First-principles data

According to DFT (r2SCAN), ordered InP0.5Sb0.5 [Pmc21, no. 26] has a computed band-gap energy of 0.19 eV.